DFT results

Ba$_2$CaSeO$_6$(100) surface (space group Fm$\bar{3}$m, No. 225) by DFT-r2SCAN => E$_{surf}$ 1.0 J/m^2
Zr$_3$WN$_6$(110) surface (space group Ia$\bar{3}$, No. 206) by DFT-r2SCAN => E$_{surf}$ 1.5 J/m^2
NaLaMgTeO$_6$(001) surface (space group Pc, No. 7) by DFT-r2SCAN => E$_{surf}$ 1.3 J/m^2
ordered GaGe$_{0.5}$Si$_{0.5}$Te(10$\bar{1}$1) surface (space group R3m, No. 160) by r2SCAN+rVV10 => E$_{surf}$ 0.7 J/m^2
AgSbSiO5 (space group C2/c), (11-1) surface by DFT-r2SCAN => E$_{surf}$ 1.1 J/m^2
SrMgSbI(0001) surface (space group P3m1, No. 156) by DFT-r2SCAN (remark: may be polar) => E$_{surf}$ 0.3 J/m^2
CsGaTe$_2$(100) surface (space group C2/c, No. 15) by DFT-r2SCAN => E$_{surf}$ 0.2 J/m^2
Zr$_2$N(105) surface (space group I4$_1$/amd, No. 141) by DFT-PBEsol => E$_{surf}$ 2.3 J/m^2